First-principles data

Crystal; Space group; Case; Functional; Total aluminum spin population [electrons]; Total oxygen spin population [electrons]
alpha-Al2O3; R-3c; interstitial O next to interstitial O, charge +2, spin 1, about C1 symmetry; PBEsol on HSE06 geometries; 0.00; 2.00